{"formula": "L10 NiFe", "sg": "P4/mmm", "xc": "GGA-PBE", "density [g/cm^3]": 8.362, "mean distance to the closest neighbouring atom [Å]": 2.519, "lattice parameter a [Å]": 2.519, "length of lattice vector c [Å]": 3.585, "minimum pair distance r_min around Ni sites [Å]": 2.519, "expt.": "a = 2.533, c = 3.582 Å (tetrataenite, X-ray diffraction); NiFe (tetrataenite, P4/mmm): density = 8.275 g/cm³ (calculated from cell)"}
{"formula": "ordered PbZr₀.₅Ti₀.₅O₃", "sg": "Pmm2", "xc": "GGA-PBE", "density [g/cm^3]": 7.479, "mean distance to the closest neighbouring atom [Å]": 2.039, "lattice parameter a [Å]": 4.022, "cell length b [Å]": 7.965, "length of lattice vector c [Å]": 4.501, "⟨d⟩ from the Pb site to its 12 NNs [Å]": 2.964}
{"formula": "CsCl-type AgLa", "sg": "Pm-3m", "case": "-1% biaxial strain in the (001) plane", "xc": "GGA-PBE", "density [g/cm^3]": 7.326, "mean distance to the closest neighbouring atom [Å]": 3.312, "shortest bond length from La to its first coordination sphere [Å]": 3.312, "longest La–X distance (X = first-shell neighbor) [Å]": 3.312, "(001) out-of-plane strain [%]": 1.486}
{"formula": "Sr3W2O9", "sg": "R-3c", "xc": "LDA", "density [g/cm^3]": 7.315, "mean distance to the closest neighbouring atom [Å]": 2.041, "lattice parameter a [Å]": 9.591, "length of lattice vector c [Å]": 13.24, "⟨d⟩ from the Sr site to its 12 NNs [Å]": 2.753}